Simulation summary

r2SCAN+rVV10 run on Cs2HgSnSe4 (C2/c) finished: G = 8 GPa, Young's modulus E = 21 GPa
r2SCAN+rVV10 run on MoFeSi (Cmcm) finished: G = 142 GPa, Young's modulus E = 356 GPa
r2SCAN run on La12ZrPd12Sn11 (Amm2) finished: G = 37 GPa, Young's modulus E = 97 GPa
r2SCAN run on ZnTi4N3 (P6_3/mmc) finished: G = 126 GPa, Young's modulus E = 312 GPa